[DFT-PBEsol] B3NAs2 [P3m1]: DOS within ~0.4 eV of EF = 0.045 states/eV per atom
[DFT-r2SCAN] Cd4HgSe6Zn [#1]: formation energy = -0.67 eV atom⁻¹
[TASK] RuZr3 [#223]: DOS within ~0.2 eV of EF = 1.207 states/eV per atom
[DFT-r2SCAN] Cu4Ge2HgS2Se6Zn [#8], +1.5% equibiaxial strain in (001): unit-cell edge length a = 11.18 Å, lattice constant b = 8.063 Å, c-axis lattice parameter = 7.820 Å, calculated density = 5.670 g cm⁻³, mean nearest-neighbour distance = 2.357 Å, min. Zn–1NN distance = 2.401 Å
[MACE-MPA-0 (machine-learned potential)] La2PdZnSb2O2 [P-4m2]: formation energy = -1.88 eV atom⁻¹
[SCAN0] AgLi2PSe4 [I-42m]: calculated direct band gap = 3.744 eV
[DFT-PBEsol] CsF5NiRb [#44]: total magnetic moment per atom = 0.12 μB per atom
[rVV10] C18H12Br4 [P-1], +1.2% biaxial strain in the (001) plane: strain-induced change in total energy = 0.212 meV per atom, direction-averaged in-plane stress σip (positive for tension) = 0.209 GPa
[PET-OMat-S (machine-learned potential)] Al2In2N3Sb [#160]: lowest optical phonon frequency at Γ (imaginary shown as negative) = 25.94 cm-1
[PET-OMat-S (machine-learned potential)] Ga5Ni2RuTi2 [#123]: lowest optical phonon frequency at Γ (imaginary shown as negative) = 63.63 cm-1
[SevenNet-l3i5 (machine-learned potential)] Ba2NbSnO6 [P4/mmm] (remark: without LO-TO splitting): highest Γ-point phonon frequency = 541 cm-1
[HSE06+D3(BJ)] F4Fe [#121]: V/N = 14.1 Å³ per atom
[MS0] AlCo2Ir2Ti2Zn [#115]: DOS within ~0.2 eV of EF = 0.303 states/eV per atom, degree of spin polarisation around EF = 71.82 %, highest spin magnetic moment among all atomic sites = 1.192 Bohr magnetons
[DFT-r2SCAN] BiMn2Na3O6 [#5], +2.25% biaxial strain parallel to (001), zero out-of-plane strain: mean nearest-neighbour distance = 2.083 Å, min. O–1NN distance = 1.936 Å, maximum distance from O to its first-shell neighbors = 2.022 Å
[rVV10] Mo2Se8TiW [#156]: formation energy = -0.64 eV atom⁻¹
[DFT (LDA)] BeHgP [#194]: formation energy = 0.08 eV atom⁻¹
[DFT-r2SCAN] CrV2WN4 [P-6m2], +3% uniaxial strain along [0001]: calculated Eg = 0.00 eV
[PET-OMAD-S+D3(BJ) (machine-learned potential)] N12P6SZn4 [#217], under uniaxial strain of -3% in the [111] direction: strain-induced change in total energy = 7.795 meV per atom, applied uniaxial stress (σ > 0 for tension) = -6.893 GPa
[DFT-r2SCAN] InKS2 [#33]: calculated Eg = 2.58 eV
[DFT (LDA)] Sb2Se2S [R3m]: formation energy = -0.27 eV atom⁻¹
[DFT-PBEsol] BiI6MgTl [#149] (remark: doubtful): direction-averaged hole mass mh (harmonic mean) = 0.763 m₀
[N12] C4H6N4O3S2 [P-1], at 3 GPa (remark: doubtful): direction-averaged hole mass mh (harmonic mean) = 4.982 m₀
[PET-OMat-S+D3(BJ) (machine-learned potential)] Cl4Cu2Mg [#40]: E − E(I-42m ordering) = 14.95 meV per atom
[optPBE-vdW] Hf3NbZn8 [#156]: DOS within ~0.4 eV of EF = 0.870 states/eV per atom